Calculated properties

When interstitial hydrogen near the Si(001)/SiO2 interface (model 3) (5.6 Å inside a-SiO2 from interface 1, coordinated by 1 O (q = +1) or 1 Si (q = -1)) is calculated with HISS (remark: one site in one model; a metastable level in HSE06; a lower state of another sort isn't counted; its depth differs with its charge; the same calculation in HSE06 missed its lab check), the thermodynamic transition level ε(0/-1) relative to the Si valence band maximum is 0.71 eV.